Interstitial Cu in α-quartz SiO2 [P3221] (charge 0, spin 1/2, about C2 symmetry, nucleus: O with 2 Si at 1.62 Å, 4.57 Å from the atom with the most spin, mean of 2 alike) was studied in r²SCAN on HSE06 geometries (remark: this charge is never the stable one), where its oxygen-17 quadrupole coupling constant (QCC) equals -4.71 MHz and its net unpaired spin inside the atomic Voronoi polyhedron equals 0.007 electrons.